Computed values

Formula; Space group; Case; Functional; Remark; Result
ZnPtHfMg; F-43m, no. 216; 5 GPa; r²SCAN; without LO-TO splitting; highest Γ-point phonon frequency 287 cm⁻¹
Al2La2Se3S; Pm, no. 6; -; r²SCAN; -; "directional harmonic mean hole mass ⟨1/m_h*⟩⁻¹ 0.523 m_e; largest normal-mode wavenumber at the simulation cell's Brillouin-zone center 358.6 cm⁻¹"
CdScCsF6; P312, no. 149; -; HSE; -; enthalpy of formation -3.3 eV/atom
CuAuRhY; Pmmm, no. 47; -; r²SCAN; -; "λ 0.082; electronic MFP λ_e (T = 300 K) 50.60 nm"
GaAg3P2O8; C2/m, no. 12; -; r2SCANh; -; calculated lowest direct band-gap energy E_dir 3.083 eV
Sn2CGe; P63mc, no. 186; -3.6% isotropic strain within the (10-10) plane; GGA-PBEsol; without LO-TO splitting; highest Γ-point phonon frequency 571 cm⁻¹
WHf; Fd-3m, no. 227; -; GGA-PBEsol; without LO-TO splitting; highest Γ-point phonon frequency 164 cm⁻¹
Au3CaB; P-6m2, no. 187; -; vdW-DF-C09; -; enthalpy of formation -0.1 eV/atom
Cu5Sc; F-43m, no. 216; -; SevenNet-0 (machine-learned potential); without LO-TO splitting; highest Γ-point phonon frequency 326 cm⁻¹
Sn7Se4Te3; R3m, no. 160; -; MACE-MPA-0 (machine-learned potential); -; "G_H 20.35 GPa; Hill Young's modulus E_H 52.64 GPa; C11 69.64 GPa; C12 25.08 GPa; C13 34.76 GPa; C33 54.36 GPa"
CuZn2GaTe4; I-42m; -1.6% biaxial strain in the (100) plane; GGA-PBEsol; -; lowest zone-centre optic mode frequency (negative when imaginary) 52.62 cm⁻¹
AlBiTe3; P21/m, no. 11; -; r2SCAN+SOC; -; calculated lowest direct band-gap energy E_dir 0.398 eV
Rh4W; I4/m, no. 87; fixed CrRh4 cell; DFT-LDA; -; density of states N(E) averaged over approximately E_F ± 0.2 eV 1.136 states/eV per atom
YCsSe2; P-3m1, no. 164; -; PET-OMAD-S+D3(BJ) (machine-learned potential); -; "C44 22.94 GPa; Voigt-Reuss-Hill Poisson ratio ν_VRH 0.270; polycrystalline longitudinal sound velocity 3.675 km s⁻¹; isotropic aggregate V_S 2.063 km s⁻¹; Θ_D (elastic) 219.8 K"
SnPb5S5Se; P3m1, no. 156; +3.6% isotropic strain within the (0001) plane; HSE; -; calculated lowest direct band-gap energy E_dir 0.742 eV
K6B2SbAsP2; P1, no. 1; -; r²SCAN; -; m_e* 0.72 m_e
cubic double perovskite NbInPb2O6; -; -; r2SCAN+rVV10+SOC; -; calculated energy gap 2.7 eV
Al3Ga2Sb2As3; Cm; -0.5% biaxial strain in the (001) plane; HSE; -; volume 25 Å^3/atom
wurtzite-stannite HgCu2SiS4; -; -; r²SCAN; -; volume 19 Å^3/atom
LaScGe2O7; C2; -; evGW0@r2SCAN; -; calculated energy gap 6.6 eV
Sr3As2; P-3m1, no. 164; -; GGA-PBEsol; -; volume 32 Å^3/atom
Zn8S5Te3; P3m1, no. 156; -; r²SCAN; -; directional harmonic mean hole mass ⟨1/m_h*⟩⁻¹ 0.325 m_e
LaBiO2S; P3m1; -; GGA-PBEsol; -; "lowest zone-centre optic mode frequency (negative when imaginary) 76.85 cm⁻¹; average high-frequency dielectric constant 7.380; directionally averaged lattice thermal conductivity κ_L at room temperature 2.834 W m-1 K-1; κ_ph(300 K) perpendicular to the c axis 2.993 W m-1 K-1; c-axis phonon thermal conductivity κ_ph at room temperature 2.515 W m-1 K-1; isotopically pure lattice thermal conductivity κ_pure at room temperature, averaged over x, y and z 2.835 W m-1 K-1"
KS; P63/mmc, no. 194; -; MS2; -; volume 30 Å^3/atom